DFT results

Within SCAN, the (10-11) surface of magnesium metagermanate ilmenite (12.3 Å slab) (remark: doubtful: it includes the strain energy of another functional's geometry) is found to have a surface energy of 1.90 J/m2.

The (100) surface of indium aluminum nitride (In2AlN3) (space group #119) (8.4 Å slab) was studied in PBEsol, where its surface energy equals 1.70 J/m2.

The (110) surface of Mg-Zr-Pd compound MgZrPd2 (space group #123) (9.1 Å slab) was studied in PET-OMAD-S (machine-learned potential), where its surface energy equals 1.30 J/m2.

The (11-20) surface of LiDySe2 (space group R-3m) (4.0 Å film) was studied in PBEsol+SOC, where its surface energy equals 0.68 J/m2.

The (100) surface of palladium silver oxide (PdAgO2) (space group #12) (11.5 Å slab) was studied in HSE06, where its surface energy equals 0.93 J/m2.

Within MS-B86bl, the (010) surface of MgCdTe2 (space group C2/m) (10.5 Å film) (remark: doubtful: it includes the strain energy of another functional's geometry) is found to have a surface energy of 0.38 J/m2.

The (100) surface of Rb2KOCl (space group #63) (4.1 Å slab) was studied in PBEsol, where its surface energy equals 0.18 J/m2.

Within LDA, the (110) surface of Mg-Ni-Ga compound MgNi2Ga (space group #123) (6.2 Å slab) (remark: doubtful: it includes the strain energy of another functional's geometry) is found to have a surface energy of 1.51 J/m2.